Calculated properties

## m-HfO2, rhenium substitutional on hafnium, charge +2, spin 1/2, about C1 symmetry, nucleus: Re with 7 O at 1.86 to 2.20 Å, part of the defect and with the most spin
r²SCAN on HSE06 geometries results
remark: transition-metal guests' couplings missed their lab check; the orbital term is left out, and may be large
anisotropic ¹⁸⁷Re hyperfine constant b (A∥ = a + 2b): 218 MHz